DFT results

We ran r²SCAN on Al4Ti3O12 [No. 148] and found that its volume is 9.3 Å3/atom.
We ran EAM (force field) on TiW2Mo4Al [No. 160] (R3m-ordered, unlike-pair fraction 50%) and found that its volume is 16.2 Å3/atom.